First-principles data

Task: estimate the r²SCAN+rVV10 result for monoclinic Cl2 Nb1 O4 U1 [P21/m].
Answer: density 5.58 g/cm³, energy above competing phases 44 meV/atom and cohesive energy 6.12 eV/atom

Task: estimate the DFT (r2SCAN) result for monoclinic Cu4 Ho3 Sn4 [C2/m].
Answer: volume 20.2 Å³ per atom

Task: estimate the DFT (r2SCAN) result for orthorhombic Ni3 Pt1 [Pnma].
Answer: formation energy -0.06 eV per atom

Task: estimate the hybrid DFT (HSE06) result for AgAuF6 [R-3m].
Answer: calculated least direct gap 2.62 eV